Calculated properties

Formula; System; Theory; Remark; Initial-state In 1s core-level shift (CLS) from the mean In binding energy in the defect-free film [eV]; In 1s binding energy shift in the initial-state approximation, relative to the same atom without the defect [eV]
a-InGaZnO4 (low density, 5.24 g/cc); "In atom (with a share of the trapped electrons; neighbours O at 2.15, 2.29, 2.31 and 2.54 Å; nearest metal In at 2.86 Å; 3.44 Å from the defect) at interstitial H (charge -1; as a hydroxyl; nearest metals In at 2.6 Å, Zn at 2.6 Å, Ga at 3.0 Å, Ga at 3.0 Å and Ga at 3.1 Å)"; r2SCAN; "not checked against measurements; a learned potential made the glass; metals trap two of the electrons, and in HSE06 such forms are almost never as stable as charge +1; without the cell's charged background, about 0.2 eV higher per unit of positive charge; with the core hole its sign may differ"; 0.40; 0.25